First-principles data

Q: What does DFT-PBE give for Si incorporated on the Al sublattice (site 2 of 4) in TiTaAl$_4$ (space group Imma, orthorhombic) (sublattice concentration 1/16)?
A: The substitution energy is 0.13 eV.

Task: estimate the SevenNet-0 (machine-learned potential) result for O incorporated on the N sublattice (next to 2 Hf and 4 Ti) in ordered Hf$_{0.5}$Ti$_{0.5}$N (space group P4/mmm, tetragonal) (sublattice concentration 1/16).
Answer: substitution energy -1.23 eV

Q: What does MACE-MPA-0 (machine-learned potential) give for Pb substituting for Hf in HfZrTi2N4 (space group P2/m) (1 in 4)?
A: The substitution energy is 7.12 eV.

Q: What does SevenNet-0 (machine-learned potential) give for P incorporated on the Si sublattice (site 4 of 9) in ordered Ge$_{0.4375}$Si$_{0.5625}$ (space group P3m1, trigonal) (sublattice concentration 1/27)?
A: The substitution energy is -0.21 eV.

Task: estimate the DFT-PBE result for Si incorporated on the Al sublattice in WOs$_2$Al (space group Fm$\bar{3}$m, cubic) (sublattice concentration 1/8).
Answer: substitution energy 0.84 eV

Q: What does DFT-PBE give for Pb incorporated on the In sublattice in ordered In$_{0.5}$Al$_{0.5}$O (space group P6$_3$/mmc, hexagonal) (sublattice concentration 1/8) (remark: doubtful: it includes the strain energy of another functional's geometry)?
A: The substitution energy is 1.06 eV.

Q: What does SevenNet-0 (machine-learned potential) give for P incorporated on the C sublattice in Zr$_2$CS MAX phase (sublattice concentration 1/8)?
A: The substitution energy is -0.33 eV.

Q: What does PET-OMat-S (machine-learned potential) give for Ge incorporated on the Ga sublattice (site 2 of 3) in ordered Ga$_{0.5}$Al$_{0.5}$As (space group P3m1, trigonal) (sublattice concentration 1/9)?
A: The substitution energy is 1.06 eV.

Task: estimate the DFT (LDA) result for Bi incorporated on the Ti sublattice in Pb$_2$NbTiO$_6$ (space group P4/mmm, tetragonal) (sublattice concentration 1/4).
Answer: substitution energy 7.86 eV

Task: estimate the PET-MAD-S 1.6+D3(BJ) (machine-learned potential) result for Ga incorporated on the Cd sublattice (next to 1 S and 3 Se) in ordered CdS$_{0.5}$Se$_{0.5}$ (space group P3m1, trigonal) (sublattice concentration 1/16).
Answer: substitution energy 0.22 eV

Q: What does rev-vdW-DF2 give for As substituting for Te in WZrS2Te2 (space group P-6m2) (1 in 8) (remark: doubtful: it includes the strain energy of another functional's geometry)?
A: The substitution energy is 0.56 eV.

Task: estimate the DFT-PBEsol result for Bi incorporated on the Si sublattice in Ge$_5$Si (space group P2$_1$, monoclinic) (sublattice concentration 1/4) (remark: doubtful).
Answer: substitution energy 1.04 eV